Simulation summary

| formula | space group | system | functional | remark | result | experiment |
|---|---|---|---|---|---|---|
| InBN2 | P3m1, #156 | - | TPSS | - | theoretical band gap Eg 0.6 eV | - |
| Cd2SeTe | P4/nmm, #129 | (100) facet, film 4.2 angstroms in thickness | WC | doubtful: it includes the strain energy of another functional's geometry | E_surf 0.4 J/m2 | - |
| LiCo2GaO4 | C2/m, #12 | - | r2SCAN+rVV10 | - | E_f -1.3 eV per atom | - |
| MoSSe | P3m1 | V substituting for Mo (site 3 of 4), 25% V | PBE+D3(BJ) | - | a 3.214 angstrom; c-axis lattice parameter 24.50 angstrom; average distance from the dopant site to its 6 nearest neighbors 2.362 angstrom; change in average atomic volume -1.185 % | - |
| Hf2Zr2Si4SeS3 | I4mm, #107 | - | DFT-PBEsol | doubtful: it includes the strain energy of another functional's geometry | E_f -1.3 eV per atom | - |
| Hf2TaC3 | I4/mmm, #139 | (001) facet, film 20.6 angstroms in thickness | DFT-PBEsol | - | density of states N(E) averaged over approximately EF ± 0.2 eV 0.208 states/eV per atom | - |
| PtNiSi2 | Pmn21, #31 | (100) facet, film 3.5 angstroms in thickness | r2SCAN+rVV10 | doubtful | density of states N(E) averaged over approximately EF ± 0.2 eV 0.517 states/eV per atom | - |
| matlockite (PbFCl) | - | (100) facet, film 6.1 angstroms in thickness | RPBE | - | E_surf 0.3 J/m2 | - |
| GaB2As3 | P3m1, #156 | zinc incorporated on the boron sublattice (site 1 of 4), substituted fraction x = 1/16 | PET-OMAD-S (machine-learned potential) | - | ΔE_sub 0.1 eV | - |
| InGaSe2 | P63mc, #186 | 2D sheet, 4 layers thick | HSE06@PBE | doubtful | ionization potential (IP) 5.4 eV | - |
| trigonal barium disilicide | - | (11-20) facet, film 8.2 angstroms in thickness | RPBE | - | electron work function 3.0 eV | - |
| InGaAlP3 | Cm, #8 | (010) facet, film 6.0 angstroms in thickness | DFT-PBE | - | theoretical band gap Eg 0.7 eV | - |
| CSi3 | P3m1, #156 | (11-20) facet, film 6.8 angstroms in thickness | optB88-vdW | - | electron affinity χ 4.5 eV | - |
| Li4ZnCd3As4 | P-43m | - | DFT-PBE | - | E_f -0.5 eV per atom | - |
| TiO2 (titanium dioxide) | Pnma, #62 | (001) facet, film 9.0 angstroms in thickness | WC | - | electron affinity χ 3.8 eV | TiO2 (phase not stated): electron affinity 4.1 eV |
| ilmenite-type lithium niobate | - | hafnium incorporated on the niobium sublattice, substituted fraction x = 1/8 | revTPSS | - | M_tot per cell 1 μ_B; largest single-site spin moment (m_max) 0.076 μ_B | - |